Computed values

rev-vdW-DF2 predicts that NH2 adsorbate on the Ti-terminated face of bare TiN(111) (adsorbed as the whole molecule, 1.08 per square nanometre) has a d_min(N_ads-Ti_surf) of 2.17 Å.
r2SCAN+rVV10 gives benzotriazole adsorbed on bare anatase TiO2(101) (adsorbed as the whole molecule, 0.86 per square nanometre) a d_min(N_ads-Ti_surf) of 2.28 Å, a shortest H···O hydrogen-bond distance (adsorbate N-H donor) of 1.70 Å, a largest adsorption-induced change in N-H bond length of 0.031 Å, a largest change in d(N–N) from the free to the adsorbed molecule of -0.014 Å and a largest adsorption-induced change in C-N bond length of -0.011 Å.
r2SCAN+rVV10 predicts that NH2 on clean C54-TiSi2(001) (adsorbed as the whole molecule, 0.64 per square nanometre) (remark: the thin slab distorts; the surface is metastable, as it has a lower form) has a d_min(N_ads-Ti_surf) of 2.25 Å, a d_min(N_ads-Si_surf) of 1.86 Å and a largest adsorption-induced change in N-H bond length of -0.009 Å.
rev-vdW-DF2 gives SiN(CH3)2 adsorbed on the Si/Ti termination of Ti5Si3(0001) (remark: the program warned about an electronic state) a d_min(N–Ti), adsorbate N to surface Ti of 2.25 Å, a d_min(Si–Ti), adsorbate Si to surface Ti of 2.40 Å, a minimum Si(ads)-Si(surf) bond distance of 2.74 Å, a C-N bond length of the adsorbed species of 1.48 Å and a N-Si bond length of the adsorbed species of 1.82 Å.